CaCo2Sn2 (#139)
functional: r2SCAN+rVV10
volume: 19.5 Å³/atom